Relaxed structures from a DFT study of interstitial O near the interface of SiO2 on the polar faces of 4H-SiC

They can include metastable forms and reference structures, such as a clean host or a free molecule. Learned potentials proposed many of the starting structures, and made any amorphous part.

A periodic cell (C91H8O64Si120), relaxed in r2SCAN:
283
Lattice="11.0972 0 0 -0.4268 11.089 0 -0.8096 0.6209 25.9901" pbc="T T T"
C 4.064 4.626 0.505
C 4.934 1.623 0.646
C 3.165 7.615 0.618
C 7.956 1.031 0.747
C 0.966 5.291 0.725
C 6.157 6.859 0.699
C 8.276 9.023 0.701
C 10.849 0.105 0.774
C 1.883 2.376 0.757
C 10.003 3.049 0.808
C 7.031 3.883 0.783
C 9.178 6.064 0.82
C 0.18 8.282 0.798
C 5.3 9.807 0.781
C 2.316 10.553 0.752
Si 3.626 2.889 1.23
Si 2.751 5.844 1.164
Si 5.738 5.125 1.296
Si 4.872 8.077 1.327
Si 1.893 8.811 1.335
Si 7.029 10.313 1.271
Si 1.459 0.655 1.378
Si 6.593 2.168 1.353
Si 0.602 3.571 1.386
Si 8.732 4.316 1.401
Si -0.228 6.579 1.434
Si 7.85 7.318 1.353
Si 9.982 9.493 1.378
Si 4.031 11.034 1.359
Si 9.629 1.356 1.505
C 2.747 5.838 3.121
C 6.591 2.147 3.238
C 3.618 2.893 3.159
C 5.726 5.108 3.195
C 7.872 7.316 3.235
C 4.874 8.067 3.212
C 1.902 8.8 3.226
C 7.031 10.306 3.191
C 4.032 11.031 3.239
C 1.467 0.664 3.258
C 9.599 1.382 3.337
C 0.617 3.604 3.263
C 8.731 4.355 3.27
C -0.224 6.568 3.287
C 9.997 9.515 3.259
Si 5.307 3.383 3.842
Si 2.339 4.121 3.818
Si 4.444 6.337 3.82
Si 1.495 7.068 3.847
Si 6.587 8.567 3.835
Si 6.168 0.424 3.859
Si 3.183 1.174 3.854
Si 0.209 1.891 3.921
Si 8.295 2.629 3.893
Si 10.443 4.84 3.892
Si 7.434 5.593 3.857
Si 9.579 7.8 3.888
Si 3.603 9.302 3.861
Si 0.617 10.022 3.877
Si 8.723 10.745 3.899
C 5.31 3.38 5.742
C 2.341 4.124 5.731
C 7.438 5.595 5.747
C 4.45 6.342 5.726
C 1.491 7.072 5.744
C 6.586 8.564 5.735
C 6.167 0.415 5.752
C 3.182 1.171 5.757
C 0.199 1.895 5.794
C 8.294 2.63 5.771
C 10.441 4.848 5.77
C 9.582 7.805 5.77
C 3.604 9.302 5.756
C 0.619 10.028 5.772
C 8.721 10.752 5.779
Si 1.48 0.667 6.402
Si 9.577 1.394 6.386
Si 6.582 2.137 6.377
Si 3.61 2.892 6.385
Si 0.638 3.628 6.38
Si 8.725 4.361 6.373
Si 5.726 5.111 6.36
Si 2.759 5.843 6.381
Si -0.218 6.577 6.371
Si 7.861 7.327 6.363
Si 4.881 8.066 6.37
Si 1.905 8.797 6.388
Si 10.008 9.53 6.399
Si 7.012 10.276 6.395
Si 4.034 11.025 6.388
C 8.728 4.361 8.249
C 5.723 5.115 8.244
C -0.215 6.585 8.247
C 7.859 7.336 8.238
C 1.477 0.672 8.291
C 9.575 1.394 8.257
C 6.578 2.13 8.259
C 3.61 2.888 8.285
C 0.642 3.631 8.258
C 2.756 5.844 8.279
C 4.883 8.066 8.265
C 1.905 8.8 8.279
C 10.009 9.538 8.282
C 7.011 10.282 8.286
C 4.032 11.023 8.285
Si 6.99 3.862 8.838
Si 9.16 6.119 8.83
Si 7.872 0.921 8.914
Si 4.88 1.655 8.939
Si 1.907 2.404 8.925
Si 10.037 3.111 8.851
Si 4.03 4.612 8.918
Si 1.049 5.35 8.913
Si 6.161 6.835 8.89
Si 3.186 7.569 8.917
Si 0.196 8.304 8.904
Si 8.294 9.049 8.904
Si 5.305 9.787 8.921
Si 2.329 10.526 8.918
Si -0.666 11.27 8.908
C 10.048 3.103 10.711
C 6.982 3.855 10.689
C 9.159 6.127 10.679
C 7.876 0.929 10.822
C 1.903 2.415 10.831
C 4.034 4.615 10.826
C 1.047 5.349 10.823
C 6.163 6.836 10.787
C 3.189 7.573 10.824
C 0.191 8.301 10.794
C 8.293 9.051 10.799
C 5.306 9.789 10.826
C 2.325 10.529 10.807
C -0.67 11.281 10.799
C 4.877 1.655 10.868
Si 8.729 4.362 11.106
Si 1.469 0.681 11.414
Si 9.585 1.435 11.45
Si 6.603 2.17 11.449
Si 5.768 5.098 11.393
Si -0.262 6.568 11.406
Si 7.878 7.306 11.395
Si 1.894 8.805 11.425
Si 10.011 9.549 11.399
Si 7.016 10.287 11.438
Si 3.596 2.906 11.501
Si 0.6 3.628 11.46
Si 2.759 5.849 11.458
Si 4.898 8.065 11.466
Si 4.02 11.003 11.485
C 8.735 4.35 12.83
C 1.474 0.683 13.272
C 5.81 5.087 13.273
C -0.291 6.544 13.312
C 7.896 7.28 13.294
C 1.875 8.803 13.301
C 10.013 9.569 13.267
C 7.017 10.29 13.324
C 9.583 1.467 13.423
C 6.617 2.184 13.379
C 0.56 3.633 13.415
C 2.776 5.865 13.363
C 4.915 8.06 13.409
C 4.02 10.987 13.412
C 3.577 2.926 13.462
Si 7.631 5.446 13.807
Si 8.351 2.888 13.883
Si 10.189 4.801 13.861
Si 4.546 6.303 13.924
Si 1.417 7.08 13.907
Si 9.59 7.829 13.86
Si 0.615 10.052 13.893
Si 8.726 10.797 13.915
Si 6.172 0.439 13.969
Si 3.161 1.153 13.969
Si 0.222 1.88 13.999
Si 5.342 3.415 13.957
Si 2.241 4.201 14.047
Si 6.657 8.539 13.965
Si 3.555 9.221 14.041
C 8.711 4.411 15.154
H 1.262 7.153 15.355
O 9.529 7.989 15.49
O 0.671 10.215 15.54
O 8.73 10.571 15.549
O 6.093 0.465 15.588
O 2.957 1.034 15.602
O 5.499 3.613 15.589
O 4.767 6.157 15.554
O 6.981 8.602 15.598
O 0.426 1.661 15.662
O 1.981 4.485 15.664
O 3.332 8.938 15.659
Si 8.478 9.066 16.119
Si 1.531 0.549 16.229
H 8.689 4.447 16.238
Si 5.163 4.9 16.51
H 10.403 1.694 17.113
Si 2.388 5.127 17.105
O 2.44 6.744 17.11
Si 3.092 8.236 17.118
Si 6.232 0.761 17.157
O 7.473 1.763 17.387
O 3.867 4.553 17.41
O 6.259 5.264 17.626
O 4.899 1.492 17.731
O 8.729 9.067 17.689
O 4.559 8.156 17.783
O 1.227 11.501 17.829
O 6.049 10.413 17.873
O 10.04 1.481 17.985
O 2.117 9.107 18.074
O 1.495 4.569 18.334
O 8.828 6.471 18.3
Si 8.654 2.153 18.421
O 8.793 3.775 18.435
Si 5.574 9.066 18.639
Si 8.393 7.952 18.805
Si 1.483 10.321 18.94
Si 4.577 2.224 19.144
O 6.803 8.106 19.056
Si 5.889 5.051 19.229
O 3.01 2.59 19.264
Si 8.699 5.158 19.251
O 5.501 3.498 19.439
Si 1.897 3.686 19.646
O 0.067 9.991 19.633
H 4.846 5.947 19.716
O 8.251 1.566 19.873
O 7.279 5.298 20.015
O 4.827 9.533 19.979
O 9.241 8.255 20.129
O 0.555 2.95 20.182
O 2.498 10.682 20.173
O 4.993 1.149 20.271
O 9.929 5.327 20.344
Si 10.088 9.487 20.727
Si 4.056 10.761 20.666
O 2.467 4.605 20.879
O 8.991 10.601 21.129
O 9.421 4.189 21.152
Si 8.716 0.957 21.288
Si -0.38 3.22 21.474
O 1.028 6.569 21.782
O 9.919 1.888 21.882
O -0.215 8.932 22.026
O 7.379 0.871 22.221
Si 1.686 5.149 22.198
O 4.518 10.662 22.217
O 0.554 4.006 22.561
Si 0.196 7.558 22.751
Si 5.628 11.501 23.066
O 9.949 6.755 23.203
O 2.562 5.482 23.516
O 5.233 1.562 23.817
O 1.15 7.877 24.029
O 8.79 4.457 24.13
O 4.147 3.69 24.239
O 5.097 5.986 24.318
O 3.938 8.176 24.267
O 6.684 8.245 24.279
O 2.362 10.096 24.322
O 8.697 10.406 24.331
O 6.143 10.638 24.32
O -0.006 11.255 24.331
O 2.639 1.57 24.36
O 9.781 2.069 24.385
Si 9.566 5.864 24.483
Si 3.704 5.163 24.619
Si 4.093 2.189 24.749
Si 5.326 7.512 24.82
Si 2.435 8.542 24.755
Si 7.317 9.672 24.838
Si 1.498 11.313 24.898
Si 9.632 11.643 24.901
Si 8.775 3.131 25.083
O 7.433 2.136 25.339
O -0.111 5.648 25.288
O 8.543 6.772 25.363
H 0.988 3.009 25.652
H 6.257 4.494 25.678
H -0.653 8.856 25.692
H 4.458 10.44 25.678

A periodic cell (C91H8O64Si120), relaxed in r2SCAN:
283
Lattice="11.0972 0 0 -0.4268 11.089 0 -0.8096 0.6209 25.9901" pbc="T T T"
C 4.055 4.644 0.505
C 3.158 7.63 0.6
C 7.956 1.054 0.727
C 4.923 1.645 0.653
C 0.974 5.309 0.728
C 6.152 6.872 0.691
C 8.27 9.039 0.692
C 10.844 0.123 0.759
C 1.881 2.39 0.758
C 10.012 3.062 0.778
C 7.028 3.9 0.77
C 9.188 6.08 0.788
C 0.178 8.299 0.795
C 5.297 9.827 0.773
C 2.313 10.569 0.756
Si 3.619 2.907 1.238
Si 2.751 5.862 1.17
Si 6.591 2.185 1.344
Si 5.734 5.139 1.29
Si 7.852 7.33 1.335
Si 4.869 8.094 1.318
Si 1.891 8.826 1.332
Si 7.028 10.332 1.262
Si 1.453 0.669 1.377
Si 0.602 3.587 1.382
Si 8.736 4.33 1.374
Si -0.228 6.594 1.428
Si 9.977 9.51 1.37
Si 4.028 11.051 1.361
Si 9.628 1.376 1.489
C 2.748 5.851 3.124
C 6.59 2.158 3.231
C 3.614 2.905 3.163
C 5.724 5.118 3.19
C 7.873 7.324 3.221
C 4.871 8.078 3.205
C 1.901 8.81 3.223
C 7.029 10.319 3.184
C 4.03 11.042 3.239
C 1.463 0.674 3.257
C 9.597 1.395 3.324
C 0.614 3.615 3.26
C 8.732 4.365 3.25
C -0.225 6.578 3.282
C 9.995 9.527 3.252
Si 5.305 3.393 3.841
Si 2.336 4.132 3.821
Si 7.435 5.6 3.848
Si 4.444 6.348 3.821
Si 1.493 7.078 3.848
Si 6.587 8.576 3.827
Si 6.166 0.435 3.858
Si 3.179 1.184 3.856
Si 0.205 1.901 3.918
Si 8.294 2.64 3.884
Si 10.44 4.851 3.887
Si 9.577 7.81 3.882
Si 3.602 9.312 3.861
Si 0.614 10.031 3.876
Si 8.721 10.757 3.893
C 5.308 3.385 5.742
C 2.338 4.13 5.734
C 7.437 5.599 5.741
C 4.449 6.347 5.726
C 1.488 7.077 5.745
C 6.585 8.568 5.73
C 6.165 0.421 5.751
C 3.179 1.176 5.759
C 0.196 1.901 5.793
C 8.292 2.636 5.766
C 10.438 4.853 5.767
C 9.579 7.811 5.766
C 3.602 9.307 5.757
C 0.617 10.033 5.772
C 8.719 10.759 5.775
Si 1.476 0.672 6.405
Si 9.573 1.399 6.387
Si 6.581 2.141 6.378
Si 3.607 2.896 6.389
Si 0.634 3.632 6.383
Si 8.722 4.365 6.373
Si 5.724 5.115 6.362
Si 2.757 5.848 6.384
Si -0.222 6.582 6.372
Si 7.859 7.33 6.362
Si 4.88 8.07 6.371
Si 1.903 8.801 6.391
Si 10.005 9.535 6.398
Si 7.01 10.28 6.394
Si 4.032 11.029 6.391
C 5.721 5.114 8.247
C -0.218 6.584 8.25
C 7.856 7.334 8.238
C 1.474 0.673 8.295
C 9.572 1.394 8.26
C 6.575 2.13 8.262
C 3.607 2.888 8.289
C 0.639 3.631 8.263
C 8.726 4.36 8.251
C 2.753 5.844 8.284
C 4.881 8.066 8.268
C 1.902 8.799 8.283
C 10.006 9.538 8.283
C 7.008 10.282 8.287
C 4.029 11.023 8.289
Si 6.987 3.86 8.843
Si 9.157 6.116 8.833
Si 7.869 0.92 8.919
Si 4.876 1.654 8.945
Si 1.904 2.403 8.933
Si 10.034 3.109 8.858
Si 4.027 4.611 8.926
Si 1.047 5.348 8.919
Si 6.158 6.834 8.894
Si 3.183 7.567 8.924
Si 0.192 8.303 8.907
Si 8.291 9.047 8.906
Si 5.302 9.786 8.927
Si 2.325 10.525 8.923
Si -0.67 11.268 8.914
C 10.046 3.096 10.72
C 6.978 3.849 10.695
C 9.155 6.12 10.683
C 7.872 0.922 10.83
C 1.9 2.409 10.842
C 4.03 4.608 10.836
C 1.045 5.342 10.832
C 6.159 6.83 10.793
C 3.186 7.565 10.833
C 0.187 8.295 10.799
C 8.29 9.044 10.8
C 5.302 9.784 10.832
C 2.319 10.523 10.812
C -0.674 11.274 10.807
C 4.872 1.65 10.877
Si 8.726 4.355 11.114
Si 1.465 0.675 11.425
Si 5.764 5.092 11.401
Si -0.265 6.562 11.412
Si 7.875 7.299 11.4
Si 1.89 8.797 11.432
Si 10.006 9.542 11.406
Si 7.015 10.277 11.445
Si 9.581 1.426 11.463
Si 6.599 2.163 11.459
Si 3.592 2.9 11.517
Si 0.598 3.621 11.475
Si 2.757 5.841 11.475
Si 4.894 8.06 11.477
Si 4.013 10.997 11.492
C 8.732 4.337 12.838
C 1.468 0.673 13.283
C 5.807 5.077 13.281
C -0.293 6.532 13.315
C 7.893 7.269 13.298
C 1.87 8.791 13.307
C 10.007 9.556 13.275
C 7.017 10.274 13.33
C 9.576 1.451 13.441
C 6.613 2.171 13.391
C 0.557 3.623 13.437
C 2.774 5.853 13.387
C 4.91 8.053 13.424
C 4.01 10.975 13.416
C 3.573 2.916 13.487
Si 7.628 5.436 13.812
Si 8.347 2.877 13.896
Si 10.185 4.791 13.871
Si 4.548 6.295 13.942
Si 1.411 7.07 13.92
Si 9.587 7.814 13.866
Si 0.608 10.038 13.898
Si 8.721 10.777 13.939
Si 6.166 0.418 13.964
Si 3.153 1.14 13.988
Si 0.215 1.867 14.018
Si 5.342 3.407 13.974
Si 6.655 8.525 13.98
Si 2.237 4.191 14.084
Si 3.544 9.21 14.057
C 8.707 4.409 15.162
H 1.249 7.143 15.368
O 9.53 7.952 15.498
O 0.655 10.192 15.544
O 6.081 0.388 15.579
O 2.941 1.008 15.621
O 5.522 3.617 15.604
O 4.799 6.161 15.57
O 6.984 8.57 15.613
O 8.727 10.527 15.573
O 0.411 1.638 15.681
O 1.981 4.466 15.709
O 3.3 8.928 15.675
Si 8.482 9.018 16.149
Si 1.513 0.519 16.246
H 8.685 4.451 16.247
Si 5.197 4.906 16.53
Si 6.27 0.724 17.131
O 2.444 6.726 17.127
Si 3.054 8.234 17.142
H 10.408 1.688 17.171
Si 2.41 5.11 17.152
O 7.49 1.777 17.261
O 3.898 4.55 17.419
O 4.936 1.433 17.715
O 6.286 5.27 17.661
O 8.758 8.99 17.717
O 4.524 8.199 17.803
O 1.173 11.454 17.846
O 6.118 10.396 17.881
O 10.006 1.513 18.034
O 2.045 9.072 18.097
Si 8.596 2.197 18.365
O 8.754 3.82 18.43
O 1.576 4.559 18.431
Si 5.583 9.064 18.646
O 8.954 6.516 18.689
Si 8.392 8.014 18.95
O 6.778 8.052 19.038
Si 1.448 10.296 18.98
Si 4.571 2.17 19.108
O 2.979 2.445 19.145
Si 5.886 5.019 19.254
O 5.445 3.474 19.406
Si 8.72 5.094 19.437
Si 1.941 3.55 19.669
H 4.855 5.931 19.741
O 8.05 1.616 19.775
O 0.057 10.037 19.754
O 4.877 9.546 20.003
O 7.25 5.187 20.115
O 0.527 2.95 20.196
O 2.513 10.65 20.173
O 4.986 1.14 20.272
O 9.019 8.622 20.296
O 9.838 4.889 20.577
Si 4.061 10.753 20.673
Si 10 9.777 20.856
O 2.655 4.191 21.017
O 1.647 6.336 21.094
O 9.133 11.087 21.209
Si 8.587 1.281 21.256
Si -0.51 3.629 21.256
O 0.79 7.467 21.297
O 9.49 2.551 21.727
Si 1.824 5.053 22.119
O 7.298 1.023 22.218
O 4.503 10.684 22.232
O -0.514 9.25 22.283
O 0.426 4.269 22.449
Si 0.098 7.835 22.739
Si 5.6 11.548 23.07
O 10.039 6.771 23.163
O 2.52 5.505 23.505
O 5.199 1.57 23.865
O 1.184 7.911 23.938
O 8.857 4.483 24.097
O 4.104 3.713 24.23
O 9.768 2.052 24.311
O 5.07 6.004 24.307
O 3.943 8.205 24.255
O 6.683 8.252 24.28
O 2.367 10.13 24.324
O 8.699 10.401 24.331
O 6.158 10.659 24.287
O -0.008 11.258 24.34
O 2.603 1.605 24.373
Si 9.635 5.891 24.457
Si 3.674 5.188 24.616
Si 2.44 8.571 24.733
Si 4.057 2.219 24.766
Si 5.32 7.527 24.814
Si 7.312 9.686 24.828
Si 1.49 11.335 24.906
Si 9.624 11.646 24.885
Si 8.802 3.141 25.039
O 7.447 2.158 25.318
O -0.06 5.681 25.284
O 8.597 6.797 25.33
H 0.99 3.023 25.654
H 6.246 4.505 25.665
H -0.658 8.876 25.689
H 4.454 10.464 25.671

A periodic cell (C91H8O64Si120), relaxed in r2SCAN:
283
Lattice="11.0972 0 0 -0.4268 11.089 0 -0.8096 0.6209 25.9901" pbc="T T T"
C 4.056 4.638 0.507
C 3.159 7.624 0.602
C 7.956 1.048 0.728
C 4.923 1.639 0.654
C 0.974 5.303 0.73
C 6.152 6.866 0.693
C 8.27 9.034 0.693
C 10.845 0.117 0.76
C 1.881 2.384 0.76
C 10.012 3.056 0.779
C 7.028 3.894 0.771
C 9.188 6.074 0.789
C 0.178 8.293 0.796
C 5.297 9.821 0.774
C 2.313 10.563 0.757
Si 3.619 2.901 1.239
Si 2.751 5.856 1.172
Si 6.591 2.179 1.345
Si 5.735 5.133 1.291
Si 7.852 7.324 1.336
Si 4.869 8.088 1.319
Si 1.891 8.82 1.334
Si 7.028 10.326 1.264
Si 1.454 0.664 1.378
Si 0.602 3.581 1.383
Si 8.736 4.324 1.375
Si -0.227 6.588 1.429
Si 9.977 9.504 1.371
Si 4.028 11.045 1.362
Si 9.628 1.37 1.49
C 2.748 5.845 3.125
C 6.59 2.152 3.232
C 3.615 2.899 3.164
C 5.724 5.112 3.192
C 7.873 7.318 3.223
C 4.871 8.072 3.207
C 1.901 8.804 3.225
C 7.029 10.313 3.185
C 4.03 11.036 3.24
C 1.464 0.668 3.258
C 9.597 1.389 3.325
C 0.615 3.61 3.261
C 8.732 4.36 3.252
C -0.225 6.572 3.283
C 9.995 9.521 3.253
Si 5.305 3.387 3.842
Si 2.336 4.127 3.822
Si 7.435 5.595 3.849
Si 4.445 6.342 3.822
Si 1.493 7.072 3.849
Si 6.587 8.57 3.828
Si 6.167 0.429 3.859
Si 3.18 1.178 3.857
Si 0.205 1.895 3.919
Si 8.295 2.635 3.885
Si 10.441 4.845 3.888
Si 9.578 7.804 3.883
Si 3.602 9.306 3.862
Si 0.615 10.025 3.877
Si 8.722 10.751 3.894
C 5.308 3.379 5.744
C 2.338 4.124 5.735
C 7.438 5.593 5.743
C 4.449 6.341 5.727
C 1.489 7.071 5.747
C 6.585 8.562 5.731
C 6.165 0.415 5.752
C 3.179 1.171 5.76
C 0.196 1.895 5.794
C 8.292 2.631 5.767
C 10.438 4.847 5.768
C 9.58 7.805 5.767
C 3.603 9.301 5.758
C 0.617 10.027 5.773
C 8.72 10.753 5.776
Si 1.477 0.666 6.406
Si 9.574 1.393 6.388
Si 6.581 2.135 6.379
Si 3.608 2.89 6.39
Si 0.635 3.626 6.384
Si 8.723 4.359 6.374
Si 5.725 5.109 6.363
Si 2.758 5.842 6.385
Si -0.221 6.576 6.374
Si 7.86 7.324 6.363
Si 4.88 8.064 6.372
Si 1.903 8.795 6.392
Si 10.006 9.529 6.399
Si 7.01 10.275 6.395
Si 4.032 11.023 6.392
C 5.721 5.108 8.248
C 7.857 7.328 8.239
C 1.474 0.667 8.296
C 9.572 1.389 8.261
C 6.576 2.124 8.263
C 3.608 2.882 8.29
C 0.639 3.625 8.264
C 8.726 4.354 8.252
C 2.754 5.838 8.285
C -0.217 6.578 8.251
C 4.881 8.06 8.269
C 1.902 8.793 8.284
C 10.007 9.532 8.284
C 7.009 10.276 8.288
C 4.029 11.017 8.29
Si 6.987 3.855 8.844
Si 9.157 6.111 8.834
Si 7.869 0.914 8.92
Si 4.877 1.648 8.947
Si 1.904 2.398 8.934
Si 10.034 3.103 8.859
Si 4.028 4.605 8.927
Si 1.048 5.343 8.921
Si 6.159 6.828 8.896
Si 3.183 7.561 8.925
Si 0.193 8.297 8.908
Si 8.292 9.041 8.907
Si 5.303 9.78 8.928
Si 2.326 10.519 8.924
Si -0.669 11.263 8.915
C 10.046 3.09 10.721
C 6.978 3.843 10.696
C 9.156 6.114 10.684
C 7.872 0.916 10.831
C 1.901 2.403 10.843
C 4.03 4.603 10.837
C 1.045 5.336 10.834
C 6.159 6.825 10.794
C 3.186 7.56 10.834
C 0.187 8.289 10.8
C 8.29 9.038 10.801
C 5.302 9.778 10.833
C 2.32 10.518 10.814
C -0.674 11.268 10.808
C 4.873 1.644 10.878
Si 8.726 4.349 11.115
Si 1.465 0.669 11.426
Si 5.764 5.087 11.402
Si -0.264 6.556 11.413
Si 7.875 7.293 11.401
Si 1.89 8.791 11.433
Si 10.007 9.536 11.407
Si 7.016 10.271 11.446
Si 9.581 1.42 11.464
Si 6.6 2.157 11.46
Si 3.593 2.894 11.518
Si 0.598 3.615 11.476
Si 2.757 5.835 11.476
Si 4.894 8.055 11.478
Si 4.013 10.991 11.493
C 8.732 4.331 12.839
C 1.468 0.668 13.284
C 5.808 5.071 13.282
C -0.293 6.527 13.317
C 7.893 7.263 13.299
C 1.87 8.785 13.308
C 10.007 9.55 13.276
C 7.017 10.268 13.331
C 9.577 1.445 13.442
C 6.613 2.166 13.392
C 0.558 3.617 13.438
C 2.775 5.847 13.388
C 4.911 8.047 13.424
C 4.01 10.97 13.417
C 3.574 2.91 13.488
Si 7.628 5.43 13.813
Si 8.348 2.871 13.897
Si 10.186 4.786 13.872
Si 4.549 6.29 13.943
Si 1.412 7.064 13.921
Si 9.587 7.808 13.867
Si 0.608 10.033 13.899
Si 8.722 10.771 13.94
Si 6.167 0.412 13.966
Si 3.154 1.134 13.989
Si 0.216 1.861 14.019
Si 5.343 3.401 13.975
Si 6.656 8.52 13.981
Si 2.237 4.186 14.085
Si 3.545 9.204 14.058
C 8.707 4.403 15.163
H 1.25 7.137 15.369
O 9.53 7.946 15.499
O 0.655 10.187 15.545
O 6.082 0.382 15.58
O 2.941 1.002 15.622
O 5.522 3.611 15.605
O 4.799 6.155 15.571
O 6.984 8.564 15.614
O 8.728 10.521 15.574
O 0.412 1.633 15.682
O 1.981 4.461 15.71
O 3.3 8.923 15.675
Si 1.513 0.513 16.247
H 8.685 4.445 16.248
Si 8.482 9.012 16.15
Si 5.197 4.9 16.531
Si 6.27 0.718 17.132
O 2.444 6.721 17.128
Si 3.055 8.228 17.143
H 10.408 1.683 17.172
Si 2.41 5.104 17.154
O 7.489 1.772 17.262
O 3.899 4.544 17.42
O 4.936 1.426 17.716
O 6.286 5.264 17.662
O 8.758 8.985 17.718
O 4.526 8.192 17.801
O 1.173 11.448 17.847
O 6.119 10.391 17.882
O 10.005 1.507 18.035
O 2.048 9.067 18.1
Si 8.595 2.192 18.366
O 8.754 3.814 18.431
O 1.577 4.554 18.433
Si 5.583 9.058 18.646
O 8.954 6.511 18.69
O 6.778 8.046 19.041
Si 8.392 8.009 18.951
Si 1.449 10.291 18.982
Si 4.57 2.164 19.109
O 2.979 2.44 19.145
Si 5.886 5.013 19.255
O 5.445 3.468 19.407
Si 8.72 5.089 19.438
Si 1.941 3.545 19.671
H 4.856 5.925 19.742
O 8.051 1.61 19.776
O 0.057 10.03 19.754
O 4.873 9.54 20.001
O 7.25 5.181 20.116
O 0.527 2.945 20.198
O 2.511 10.646 20.176
O 4.985 1.135 20.273
O 9.019 8.617 20.298
O 9.838 4.885 20.578
Si 4.06 10.748 20.674
Si 10.001 9.771 20.857
O 2.655 4.185 21.019
O 1.648 6.329 21.096
O 9.135 11.082 21.211
Si 8.588 1.275 21.258
Si -0.51 3.624 21.258
O 0.793 7.462 21.299
O 9.49 2.546 21.729
Si 1.824 5.047 22.121
O 7.299 1.017 22.219
O 4.504 10.678 22.232
O -0.512 9.244 22.284
O 0.425 4.264 22.451
Si 0.099 7.829 22.74
Si 5.6 11.541 23.071
O 10.04 6.765 23.164
O 2.52 5.498 23.507
O 5.198 1.563 23.866
O 1.184 7.906 23.94
O 8.858 4.477 24.098
O 4.106 3.707 24.232
O 9.768 2.046 24.312
O 5.07 5.998 24.308
O 3.943 8.2 24.256
O 6.683 8.246 24.281
O 2.368 10.125 24.325
O 8.7 10.395 24.332
O 6.158 10.653 24.288
O -0.008 11.252 24.341
O 2.603 1.6 24.375
Si 9.635 5.885 24.458
Si 3.675 5.182 24.617
Si 2.441 8.566 24.735
Si 4.057 2.213 24.767
Si 5.32 7.521 24.815
Si 7.313 9.68 24.83
Si 1.49 11.33 24.908
Si 9.625 11.64 24.886
Si 8.802 3.135 25.04
O 7.448 2.152 25.319
O -0.059 5.674 25.285
O 8.599 6.791 25.331
H 0.991 3.017 25.655
H 6.246 4.499 25.666
H -0.657 8.87 25.691
H 4.455 10.458 25.672
